Calculated properties

- HgSSe2Zn2 (I-4m2): PBEsol density 6.197 g/cm³, mean distance to the nearest neighbour 2.433 Å, lattice constant a 4.016 Å, lattice constant c 17.32 Å, mean distance from the Zn site to its 4 nearest neighbours 2.401 Å
- CHfZr (R3m): PET-OMAD-S (machine-learned potential) elastic constant C44 12.98 GPa, Poisson's ratio (Hill average) 0.356, longitudinal speed of sound in a polycrystal 4.310 km/s, transverse speed of sound in a polycrystal 2.038 km/s, elastic Debye temperature 268.0 K